Q: What does DFT-PBEsol give for monoclinic Mg2CdZnSe2S2 (space group C2)?
A: The static k value is 8.4.

Q: What does DFT-HSE06 give for tetragonal Ta4C (space group I4_1/amd) (on the lattice of V4C)?
A: The near-Fermi-level density of states (DOS, window half-width ≈ 0.2 eV) is 0.373 states/eV per atom.